Computed values

ωB97M-V without VV10//ωB97X-D3(BJ) run on gaseous HfEtCl3, name: trichloro(ethyl)hafnium (remark: not checked against measurements) finished: mean static electronic polarisability = 15.8 Å^3